Calculated properties

compound; symmetry; case; method; remark; result
wurtzite ZnO with Li on 16.7% of the cation sites and Al on 16.7% of the cation sites; -; stress-free, one quasi-random Zn32Li8Al8O48 cell, uniform polarization reversal through the layered hexagonal structure; r²SCAN+rVV10; "this method missed its lab check; real films switch at far lower fields"; "forward-switching intrinsic E_c, from the steepest gradient of the energy–polarization path 14.1 MV/cm; intrinsic switching field from the maximum slope of the energy path, backward 15.8 MV/cm"
monoclinic HfO2; P2_1/c, #14; defect pair of H at an interstitial site and Hf-site Ti, spin magnetic moments of 1 and 2 μB in charge states -2 and -3, respectively; r2SCAN; "the pair isn't bound at some charges; one charge would lose its carrier to a band; the host also self-traps holes; such values missed their lab check"; free-to-bound emission linewidth at 0 K (hole capture in charge state -3) 0.51 eV
the aqueous oxidation of the Si-Si bond of SiH(SiH3)F-SiH3 (a cluster model of silicon) by peracetic acid with HF; -; 3 further explicit waters, etchant at 1 mol/L, its parts already together, multistep oxidation; PBE0-D3(BJ)/SMD//B3LYP-D4; "this method missed its lab check; in ωB97M-V/SMD it lies below a neighboring minimum, so is no barrier from that side"; Gibbs free energy of the first transition state (Si-O bond formation and H transfer) relative to the separated reactants at 25 °C 37.6 kJ mol⁻¹
Ga-on-As defect near the interface of Al2O3 on an As-terminated GaAs(001) substrate; -; 6.5 Å into the GaAs from interface 2, the lower As-terminated (001) face of GaAs against Al2O3, at a site bonded to 4 Ga; HSE06; one site in one model; "total spin moment in charge state 0 0.00 μ_B; Ga–Ga bond length, the shortest bond of the Ga atom, in charge state 0 2.399 angstrom; intrinsic atomic orbital charge, Ga atom, q = 0 -0.14 e"
CdF2(111); -; reaction Cd(Me2amd)2* → Cd vacancy + Cd(Me2amd)2(g) (Me2amd = N,N'-dimethylacetamidinate) at a top Cd atom (originally bonded to 7 F), 1.50 nm² cell; ωB97M-V//r²SCAN+rVV10; "not checked against measurements; a state may be metastable"; energy cost of releasing the etch product from the surface into the gas phase 4.26 eV
reaction Ru(C6H6)(chd)* → Ru(C6H6)* + chd* on Ru(10-15) precovered with 5.9 NH per nm²; -; 1.69 nm² cell, chd: 1,3-cyclohexadiene; harmonic transition-state theory on r²SCAN+rVV10//rev-vdW-DF2; "the same calculation in rev-vdW-DF2 missed its lab check on clean surfaces' barriers; the layer rearranges into a higher form than its reference, and a lower one may exist; the barrier may be far too high, as the path may not begin at the reactant's lowest pose; the search may have missed a lower arrangement of the layer; DFT didn't follow the whole path; may be too fast, as any rise to the separated fragments isn't counted"; "base-10 logarithm of the forward reaction rate constant in s⁻¹ at 200 °C 3.5; base-10 logarithm of the forward reaction rate constant in s⁻¹ at 300 °C 5.1; base-10 logarithm of the forward reaction rate constant in s⁻¹ at 400 °C 6.2"
Mg-doped GaP (F-43m, 7.7×10²⁰ cm⁻³, 3.12% of Ga sites substituted); -; periodic dopants in charge state q = 0, undoped lattice parameters from r2SCAN, w/o SOC; r2SCAN; not checked against measurements; root-mean-square matrix element for hole scattering by dopants, multiplied by the cell volume, at wavevector transfer 0.58 Å⁻¹ and 0.27 eV from the band edge 45 eV Å³
amorphous oxide with a metal composition of In:Ga:Zn = 1:1:4; -; "O atom (bonded to 4 Zn; 3.00 Å from the defect) at an O vacancy holding one H (charge -1; as H on metal; the missing O was bonded to 1 Ga and 2 Zn; nearest metals Ga at 1.6 Å, Zn at 1.7 Å, Zn at 2.3 Å, Zn at 3.1 Å and Zn at 3.2 Å)"; LAK on r²SCAN geometries; "such values missed their lab check; a learned potential made the glass; metals trap two of the electrons, and in HSE06 such forms are almost never as stable as charge +1"; ¹⁷O C_Q -1.97 MHz
α-cristobalite SiO2(101) with 4.9 single silanols per nm²; -; band of the O-H stretch of hydrogen-bonded OH bonded to Si (one mode per cell) at the reacting site after the step O-Hf(C5H5)(NMe2)(OH)* + H2O → O-Hf(C5H5)(OH)2* + HNMe2 (earlier: HfCp(NMe2)3 binds at O-H and loses NMe2 as HNMe2, then H2O replaces the grafted group's NMe2 with OH, releasing HNMe2), 1.6 nm² cell; PBEsol; "such values missed their lab check in r2SCAN+rVV10; the product may have lower forms"; harmonic frequency 3078 cm-1
bare tetragonal SrTiO3(001), SrO-ended; -; ordered monolayer of the alcohol C10H5F17O (R-OH → RO* + H*, R = 1H,1H,2H,2H-perfluorodecyl, H* on a surface anion), 1.65 molecules per nm², 1 per cell; rev-vdW-DF2; "this kind of calculation missed its lab check; such changes were mostly too negative"; Φ_coated − Φ_uncoated (step in E_vac at zero band bending) 0.38 eV
pristine anatase TiO2(101); -; reaction Ti* + SnCl4(g) → [1 Sn in Ti's place]* + TiCl4(g) at a top Ti atom (originally bonded to 5 O), simulation cell with a 1.55 nm² cross-section parallel to the surface; r²SCAN+rVV10; not checked against measurements; ΔE of the conversion reaction 1.57 eV
gas-phase proton-transfer reaction Ta(CH3)3Cl2 + CH3OH → Ta(CH3O)(CH3)2Cl2 + CH4; -; -; transition-state theory with Eckart tunneling on r²SCAN-D4//ωB97X-D3(BJ); the same calculation in ωB97M-V missed its lab check on rates; "log₁₀ of the second-order rate constant (cm³ molecule⁻¹ s⁻¹) in the infinite-pressure limit at 100 °C -18.0; log₁₀ of the second-order rate constant (cm³ molecule⁻¹ s⁻¹) in the infinite-pressure limit at 200 °C -17.3; log₁₀ of the second-order rate constant (cm³ molecule⁻¹ s⁻¹) in the infinite-pressure limit at 300 °C -16.8; log₁₀ of the second-order rate constant (cm³ molecule⁻¹ s⁻¹) in the infinite-pressure limit at 400 °C -16.5"
F/Si(100)-(2×1) (1 ML, one F per dimer atom); -; "surface Si atom (bonded to F and 2 Si, and to O of the adsorbate; 1.4 Å below the adsorbate-free surface's top heavy atom) beside reacted CO2 (inserted into a surface Si-Si bond), coverage = 0.85/nm2"; PBEsol ΔSCF on r²SCAN+rVV10 geometries; other products may be lower; "Si 2p3/2 core ionization energy (relative to the vacuum level of the surface with no adsorbate, calibrated using one experimental peak) 107.47 eV; ΔE_B(Si 2p3/2) relative to the substrate line 1.84 eV"
As dangling bond (backed by one Al, one Ga and one In) with Se in place of the As near the interface of Al2O3 on As-terminated In0.5Ga0.5As(001); -; 1.1 Å beneath the top (001) surface of In0.5Ga0.5As, As-terminated, in contact with Al2O3, interface 1; HISS; "one site in one model; shallow levels aren't counted"; stable charge state across the In0.5Ga0.5As band gap 0.00 e
amorphous Ga-Zn mixed oxide with a molar Ga-to-Zn ratio of 1:5; -; "O atom (bonded to 4 Zn; 2.71 Å from the defect) at interstitial H (charge -1; as H on metal; nearest metals Zn at 1.6 Å, Zn at 1.6 Å, Zn at 2.8 Å, Zn at 2.9 Å and Zn at 3.2 Å)"; r2SCAN; "such values missed their lab check; a learned potential made the glass; usually not the lowest form at this charge; includes a lasting rearrangement of the glass; the sign means little, as η is near 1"; "¹⁷O C_Q 1.56 MHz; EFG asymmetry parameter η 0.93"
corundum (Al2O3); -; Al-site Cr, charge +1, spin 1, about C1 symmetry, nucleus: Al with 6 O at 1.85 to 1.96 Å, 3.26 Å from the atom with the most spin, mean of 2 alike; HSE06; -; "²⁷Al quadrupolar coupling constant -1.75 MHz; EFG asymmetry parameter η 0.85; spin density integrated over the atom's Voronoi cell 0.003 electrons; atomic s spin population ρ_s (PAW sphere) 0.001 electrons; p contribution to the site's PAW-sphere spin magnetisation 0.001 electrons; d-projected spin magnetization within the atom's PAW sphere 0.001 electrons"
structurally rearranged model of a-Si3N4 with F and NH species; -; one impact of a neutral 5 eV H atom, incident along the surface normal, on a trajectory passing 1.77 Å from the H atom 0.7 Å above the top and 1.30 Å from the N atom at the top, substrate at 0 K, at the moment of maximum force on the projectile; r²SCAN+rVV10 on r²SCAN geometries; "not checked against measurements; one trajectory, not a mean; a learned potential made the glass"; potential energy referenced to the undisturbed surface and a distant projectile 3.28 eV
diamond(111), with one H on each top C atom, after replacing 9.1 H per nm² by F; -; simulation cell with a 0.88 nm² cross-section parallel to the surface; r²SCAN+rVV10; -; N_broken (back bonds, per cell) 0
(100) surface of Si0.5Ge0.5 with each dimer capped by OH at silicon and H at germanium, the groups alternating sides along the row; -; "F atom (bonded to B; one of 3 alike) of intact adsorbed BF3, coverage = 0.82/nm2"; HSE06 ΔSCF on r²SCAN+rVV10 geometries; "not checked against measurements; one random arrangement of the alloy"; F 1s core-electron binding energy shift (ΔCEBE) relative to F bound to B in an isolated BF3 molecule -4.18 eV
monoclinic ZrO2; P21/c; La on Zr's site next to Ti on Zr's site, charge -2, spin 1/2, about C1 symmetry, nucleus: Zr with 7 O at 2.05 to 2.32 Å, 3.55 Å from the atom with the most spin; PBEsol on HSE06 geometries; "hardly checked against measurements for such a metal; the isotropic part is numerically unsure by about 3 MHz; the isotropic part lacks core polarization"; isotropic ⁹¹Zr HFCC -4.13 MHz
a Si vacancy with added H near the interface of Si3N4 on Si(001); -; 1.2 Å into the Si from interface 1; r2SCAN; "one site in one model; includes a wider rearrangement of the stack; the carrier is trapped on other atoms nearby; not checked against measurements"; "dissociation energy for release of a free H atom, defect charge q = -1 in both initial and final states 4.01 eV; dissociation energy for release of a free H atom, defect charge q = -2 in both initial and final states 1.27 eV; energy gained on binding a free hydrogen atom when the Fermi level lies at silicon mid-gap 4.01 eV; binding energy relative to an isolated H atom with the Fermi level at the Si conduction band minimum (positive = bound) 4.01 eV"
ZB InP; -; defect pair of H at an interstitial site and a missing P atom, charge +2, C3v symmetry, local vibrational mode: the 2nd highest of 2, a bend or wag of H across its bond to In, 2-fold degenerate; HSE06 at r²SCAN's lattice; -; harmonic frequency calculated in the 64-atom host supercell with one k-point 432 cm-1
amorphous In-Ga-Zn oxide (In:Ga:Zn = 10:1:1); -; "O atom (bonded to 3 In; 3.05 Å from the defect) at an O vacancy holding one H (charge +1; as H on metal; the missing O was bonded to 3 In and 1 Ga; nearest metals Ga at 1.9 Å, In at 2.3 Å, In at 2.5 Å, In at 2.8 Å and In at 3.5 Å)"; r2SCAN; "such values missed their lab check; a learned potential made the glass"; "¹⁷O C_Q 6.14 MHz; EFG asymmetry parameter η 0.30"
gas-phase proton-transfer reaction CuCl + HBr → CuBr + HCl; -; -; CCSD(T)//ωB97X-D3(BJ); the same calculation in ωB97M-V missed its lab check on transition metals' reaction enthalpies; 298 K reaction enthalpy -23.3 kJ mol⁻¹